Calculated properties

We ran PBEsol on HSE06 geometries on a native N interstitial in wurtzite gallium nitride (P6₃mc, No. 186) (charge +1, spin 1, about Cs symmetry, nucleus: Ga with 4 N at 1.90 to 1.96 Å, 1.96 Å from the atom with the most spin, mean of 3 alike) and found that its ⁶⁹Ga quadrupolar coupling constant CQ is 44.2 MHz and its local spin population from Voronoi analysis is 0.039 electrons.

We ran DFT-HSE06 on the Ge-vacancy pair (Ge(Ga)–V(Ga)) in β-gallium oxide (charge -1, spin 1/2, on the Ga site with 4 O at a mean 1.84 Å and the Ga site with 4 O at a mean 1.84 Å, about Cs symmetry, nucleus: Ga with 6 O at 1.91 to 2.12 Å, 2.01 Å from the atom with the most spin) (remark: this charge is never the stable one) and found that its ⁶⁹Ga quadrupolar coupling constant CQ is 11.5 MHz, its EFG asymmetry parameter η is 0.61, its local spin population from Voronoi analysis is -0.007 electrons, its net s-electron spin within the atom's projector augmented-wave sphere is -0.005 electrons, its p-projected spin magnetization within the atom's PAW sphere is -0.006 electrons and its d-projected spin magnetization within the atom's PAW sphere is 0.001 electrons.

We ran DFT-HSE06 on Sb on the Ga site in IGZO (InGaZnO₄) (P2/m, No. 10) (Ga and Zn ordered in rows, charge +1, spin 1/2, about Cs symmetry, nucleus: Ga with 5 O at 1.85 to 2.24 Å, 3.43 Å from the atom with the most spin, mean of 2 alike) (remark: this charge is never the stable one; the sign means little, as η is near 1) and found that its ⁶⁹Ga quadrupolar coupling constant CQ is -14.9 MHz and its EFG asymmetry parameter η is 0.93.